At the LAK on r2SCAN geometries level, a Zn atom (bonded to 4 O; 2.56 Å from the defect) at an O vacancy holding two H (charge +2; as one H on metal and a hydroxyl; the missing O was bonded to 1 In, 1 Ga and 2 Zn; nearest metals In at 2.0 Å, Zn at 2.2 Å, Zn at 2.4 Å, Ga at 2.6 Å and Zn at 3.5 Å) in non-crystalline In–Ga–Zn oxide with [In]:[Ga]:[Zn] = 1:1:2 (remark: such values missed their lab check; a learned potential made the glass; includes a lasting rearrangement of the glass) shows a ⁶⁷Zn NQCC (C_Q) of -19.7 MHz.
At the HSE06-D3(BJ)//r2SCAN+rVV10 level, the reaction Si-H* + Hf(NEtMe)4 → Si-Hf(NEtMe)3* + HNEtMe (ligand exchange on a hydrogen-ended surface) on Si0.5Ge0.5(100)-(2×1), with one H on each dimer atom (1.22 nm² cell) (remark: not checked against measurements; a lower path may exist; one random arrangement of the alloy) shows an activation barrier from the adsorbed state of 0.60 eV, an ETS relative to separated reactants of -0.44 eV, a reverse activation barrier measured from the adsorbed final state of 0.42 eV and an energetic span δE, max(Ej − Ei) with state j after state i, desorption included of 0.60 eV.
According to rev-vdW-DF2, cyclo[CH(O)CH2CH2CHCHCH2CH2CH]* → cyclo[CCH2CH2CH(O)CHCH2CH2CH]* + H* on Rh(211) (remark: not checked against measurements) has a reaction energy E_rxn, non-interacting separate adsorbates of -0.24 eV.
According to r2SCAN meta-GGA, the Σ17 (223) twin boundary in B20 CoSi (remark: r2SCAN probably overstates its magnetism; a lower structure may exist) has a closest Co-Co contact distance of 2.41 Å, a minimum Co-Si distance of 2.16 Å and a closest Si-Si contact distance of 2.40 Å.
According to r2SCAN ΔSCF on r2SCAN+rVV10 geometries, a C atom (in C6H14NSi; bonded to 2 H and 2 C; one of 2 alike) of the adsorbed product of the step O-H* + SiMe3(NC4H8) → O-SiMe2(NC4H8)* + CH4 on amorphous SiO2 with 4.1 OH per nm² (coverage 0.69 per nm²) (remark: its lab check passed, but had no case like this; one small patch, and a learned potential made the glass; the surface is metastable, as it has a lower form; the product may have lower forms) has a C 1s core ionization energy (relative to the vacuum level of the surface with no adsorbate, calibrated using one experimental peak) of 290.31 eV.
According to r2SCAN+rVV10, the reaction Ru(tmm)(CO)3 → Ru(tmm)(CO)2* + CO* (Ru(tmm)(CO)3 = tricarbonyl(trimethylenemethane)ruthenium) at a full inhibitor layer of isopropanol (bound by iPrOH → C3H7O* + ½ H2; 3.8 per nm²) on bare Ru(0001) slab (1.57 nm² cell) (remark: not checked against measurements; from a constrained structure, not a true saddle; the inhibitors move aside, over an unknown barrier; the top may be a constrained point on the way into the layer) has an ETS relative to the separated reactants of 0.53 eV and a ΔE‡ shift of the TS level by the inhibitor (inhibited − uninhibited, best site on each) of 4.47 eV.
According to LAK on r2SCAN geometries, an O atom (bonded to 3 In and 1 Zn; 3.11 Å from the defect) at interstitial H (charge +1; as a hydroxyl; nearest metals In at 2.6 Å, Zn at 2.7 Å, In at 2.7 Å, In at 2.7 Å and In at 2.8 Å) in amorphous In-Ga-Zn oxide (In:Ga:Zn = 2:1:2) (remark: such values missed their lab check; a learned potential made the glass) has an oxygen-17 quadrupolar coupling C_Q of -0.87 MHz.
According to PW6B95-D3(BJ)//ωB97X-D3(BJ), the gas-phase proton-transfer reaction IrF6 + N2H4 → Ir(NH2NH)F5 + HF (remark: the same calculation in ωB97M-V missed its lab check on activation energies; spin-contaminated; one step's saddle wasn't found in DFT; strong spin-orbit coupling is left out) has a transition-state enthalpy at 298 K (relative to the separated reactants, doublet path, step 1 of 2) of -112.3 kJ/mol.
According to r2SCAN+rVV10//rev-vdW-DF2, the elementary step HCN* → CH* + N* on the Al-terminated (110) surface of γ-TiAl (remark: the same calculation in rev-vdW-DF2 missed its lab check; the slab's lower magnetic state isn't used) has an activation barrier relative to the adsorbed reactant of 0.62 eV and an ETS − E(gas-phase reactant) of -2.01 eV.
At the r2SCAN+rVV10 level, one Na atom on substrate-free monolayer 1H-MoTe2 with an isolated O_Te point defect in the top Te sublayer (remark: this method missed its lab check) shows an adsorption energy at the most stable site, relative to the isolated atom (positive = bound) of 1.89 eV, an energy relative to bulk Na at its deepest site of -0.75 eV and an energy at the global minimum site vs. adatom on the pristine sheet of -0.78 eV.
At the PBEsol (partly with r2SCAN force constants) + T-matrix and Boltzmann transport level, the Mn_Al defect in w-aluminum nitride (charge -1, 5 unpaired electrons, no free-carrier scattering, 1e20 defects/cm³, averaged over directions) (remark: the same calculation in r2SCAN missed its lab check on dopants that give free carriers; the defect's scattering is probably a little low; leaves out scattering by the defect's spin or reorientation) shows a decrease in the lattice contribution to the thermal conductivity at 300 K of 50 % and an additional thermal resistivity at 300 K of 3.3 m K/kW.
According to HSE06 on r2SCAN geometries, an H atom (neighbours Ga at 1.58 Å (which has 3 O); nearest O at 2.62 and 2.75 Å) at an O vacancy holding one H (charge +1; as H on metal; the missing O was bonded to 2 Ga and 1 Zn; nearest metals Ga at 1.8 Å, Zn at 2.2 Å, Ga at 2.8 Å, Ga at 3.1 Å and Ga at 3.3 Å) in non-crystalline Ga-Zn oxide of metal composition Ga:Zn = 2:1 (remark: such values missed their lab check, which had only other elements; a learned potential made the glass) has a ²H quadrupole coupling constant C_Q of 0.072 MHz and a quadrupolar asymmetry parameter ηQ of 0.05.
At the r2SCAN meta-GGA level, Si at the Σ9 (221)[1-10] symmetric tilt grain boundary in fcc Ir (1.13 solute atoms per nm²) (remark: this method missed its lab check) shows a segregation energy at the most stable site, relative to the most stable site in bulk Ir (negative = bound) of -0.71 eV.
According to scalar-relativistic r2SCAN, the isolated neutral Ti–Ru diatomic system (lowest electronic state found, relative to the separate atoms) (remark: not checked against measurements; r2SCAN's free Ti atom has a configuration that isn't the lowest in CCSD(T)) has an interaction energy at a separation of 0.9 Å of 167.3 eV, an interaction energy at a separation of 1 Å of 96.52 eV, an interaction energy at a separation of 1.1 Å of 54.93 eV, an interaction energy at a separation of 1.2 Å of 29.63 eV, an interaction energy at a separation of 1.3 Å of 14.13 eV and an interaction energy at a separation of 1.4 Å of 4.855 eV.
According to r2SCAN meta-GGA, an In atom (bonded to 5 O at 2.09 to 2.28 Å) in amorphous In-Zn oxide (In:Zn = 1:1) (defect-free, quenched sample 2) (remark: such values missed their lab check, which had only other elements; a learned potential made the glass) has a QCC C_Q for In-115 of 244 MHz and a quadrupolar asymmetry parameter ηQ of 0.38.
According to r2SCAN meta-GGA, an O atom (bonded to 4 In; 3.26 Å from the defect) at an O vacancy (charge 0; the missing O was bonded to 4 In; nearest metals In at 1.9 Å, In at 2.1 Å, In at 2.3 Å, In at 2.3 Å and In at 3.4 Å) in non-crystalline In–Ga–Zn oxide with [In]:[Ga]:[Zn] = 10:1:1 (remark: not checked against measurements; a learned potential made the glass; with the core hole its sign may differ) has an initial-state O 1s core-level binding energy shift relative to the O average in the defect-free film of 0.17 eV and an initial-state chemical shift of the O 1s XPS binding energy from the same atom's defect-free value of -0.10 eV.
According to r2SCAN meta-GGA, RuAl [Pm-3m] (under a constant hydrostatic tension of 2 GPa, in tension along [100], other stresses relaxed, stress and strain counted from the hydrostatic state) (remark: not checked against measurements) has a theoretical tensile strength, taken at the first true-stress peak of 25.7 GPa and a critical engineering strain εc at peak tensile stress of 16.4 %.
At the ωB97X-D3(BJ) level, gaseous InF2I⁺ (doublet, cation of: difluoroiodoindium) shows a Hirshfeld partial charge on indium of 1.00 e, a partial charge per F atom (Hirshfeld) of -0.26 e, a Hirshfeld partial charge on iodine of 0.53 e, a Hirshfeld spin density on In of 0.02, a Hirshfeld spin population per F atom of 0.00 and a Hirshfeld spin density on I of 0.97.
According to r2SCAN meta-GGA, an O atom (bonded to 1 In, 1 Ga and 2 Zn at 1.89 to 2.17 Å) in amorphous InGaZnO4 (cooled at 3 K/ps) (defect-free, quenched sample 5) (remark: such values missed their lab check; a learned potential made the glass) has an oxygen-17 quadrupolar coupling C_Q of -2.59 MHz and a quadrupolar asymmetry parameter ηQ of 0.33.
At the HSE06 hybrid DFT level, the Be_Si defect in c-silicon shows a dNN(Be–Si) at q = 0 of 2.18 Å, a Be displacement from the ideal lattice site, charge state 0 of 0.04 Å, a dNN(Be–Si) at q = -1 of 2.20 Å and a Be displacement from the ideal lattice site, charge state -1 of 0.01 Å.
At the ωB97M-V/SMD//B3LYP-D4 with 12 explicit outer waters plus a DLPNO-CCSD(T) correction found without them level, the reaction [TiF2(OH)2(H2O)2](aq) ⇌ [TiF2(OH)3(H2O)]⁻(aq) + H⁺(aq) (remark: the same calculation in ωB97M-V/SMD missed its lab check; the method's mean absolute error on like measurements is 1.9 log units) shows an acid dissociation constant (pKa) at 25 °C of 7.6.
At the RPBE on r2SCAN geometries level, Ni on N's site in Ta4N3 [I4/mmm] (an ordered alloy, the lowest of the inequivalent sites) (remark: not checked against measurements) shows a defect formation energy of dissolved Ni, chemical potentials set by bulk Ni and N2 of 4.05 eV.
According to B2GP-PLYP-D3(BJ)//ωB97X-D3(BJ), the electron-induced heterolytic cleavage B(O)H → BH⁺ + O⁻ in the gas phase (remark: not checked against measurements) has a thermodynamic threshold energy at 0 K of 17.77 eV.
According to rev-vdW-DF2, SiClN(C(CH3)(NCH3))(CH3) on Ni/Si-terminated NiSi(111) (remark: some starts fell apart, so it may be short-lived) has a net QTAIM charge on the adsorbate of -1.67 e, an adsorbate-induced work function change, one adsorbate per 1.16 nm² of -0.57 eV and a highest harmonic vibrational frequency of the adsorbate of 3025 cm⁻¹.
According to LC-ωPBE-D3(BJ)/SMD//B3LYP-D4, the aqueous cleavage of the Si-N bond of Si(NH2)3-NHSiH3 (a cluster model of silicon nitride) by acetic acid (3 further explicit waters, etchant at 1 mol/L, associative path) (remark: this method missed its lab check; probably overstates the barrier, as another protonated group would leave first; ωB97M-V's Si-N barriers are far below those from measured etch rates) has a ΔG‡ at 25 °C (maximum rise in G from the reactants or any prior on- or off-path minimum) of 90.5 kJ mol⁻¹ and a log10 of the Eyring rate constant per bond (s⁻¹) at 25 °C and 1 M etchant of -3.1.
According to DD-PBE0 + transition-state theory with r2SCAN prefactors, interstitial H in amorphous In-Ga-Zn-O with an In:Ga:Zn atomic ratio of 3:1:2 (168-atom sample no. 5) (remark: a learned potential made the glass; the activation energy is too high, to judge by measurements; the highest saddle's energy is only estimated) has an Ea of defect diffusion in charge state +1, 100–400 °C of 1.15 eV and a log10 D0 (cm²/s), q = +1, 100–400 °C of -1.4.
At the r2SCAN meta-GGA level, the tetragonal (P42/nmc) phase of HfO2 doped with Mg on 3.12% of cation sites, with 1.56% of the O sites vacant for charge compensation (clamped to the polar phase's (001) plane at 0% biaxial strain, in its own lowest orientation, one quasi-random Hf31MgO63 cell) (remark: not checked against measurements; the tetragonal cell is distorted, and is tetragonal only on average) shows a smallest of the three pseudocubic lattice parameters of 5.028 Å, a second-longest pseudocubic lattice parameter of 5.090 Å and a largest pseudocubic lattice parameter of 5.239 Å.
At the r2SCAN meta-GGA level, hydrogen at a Σ = 17 (410)[001] symmetrical tilt boundary in an fcc copper bicrystal (one solute atom per 0.79 nm²) (remark: not checked against measurements) shows an interstitial free-surface segregation energy relative to bulk Cu, solute left where the cleavage places it (negative when bound) of -0.67 eV.
According to rev-vdW-DF2, the reaction SiClN(CH3)2* → N(CH3)2* + SiCl* on Si-terminated MnP-type RhSi(011) (axes b < a < c) (remark: not checked against measurements) has a reaction energy E_rxn, non-interacting separate adsorbates of 0.61 eV.
At the PBEsol (partly with r2SCAN force constants) + T-matrix and Boltzmann transport level, the Ru_C defect in cubic diamond (carbon) (neutral, 1e20 defects/cm³) (remark: the same calculation in r2SCAN missed its lab check; from a small supercell, whose images affect the defect strongly) shows a κL (300 K, boundary MFP 20 nm) of 64.8 W/(m·K), a κL (300 K, boundary MFP 100 nm) of 178 W/(m·K) and a κL (300 K, boundary MFP 1000 nm) of 340 W/(m·K).
At the r2SCAN meta-GGA level, an extra aluminum atom in amorphous SiOₓ where x = 1.5 (charge 0, mean over cells) (remark: the glass is a bond-switching model) shows a total magnetization at the starting point of the migration path of 1 Bohr magnetons, an Al nearest-neighbor distance before migration of 1.71 Å and an elastic strain energy of the glass network at the start of migration of 9.53 eV.
At the r2SCAN meta-GGA level, an O atom (bonded to 4 In; 3.93 Å from the defect) at interstitial H (charge +1; as a hydroxyl; nearest metals In at 2.5 Å, In at 2.5 Å, In at 2.7 Å, In at 2.8 Å and In at 2.9 Å) in In2O3 in the amorphous phase (remark: not checked against measurements; a learned potential made the glass; without the cell's charged background, about 0.2 eV higher per unit of positive charge; with the core hole its sign may differ) shows an initial-state O 1s core-level binding energy shift relative to the O average in the defect-free film of 0.63 eV and an initial-state chemical shift of the O 1s XPS binding energy from the same atom's defect-free value of 0.12 eV.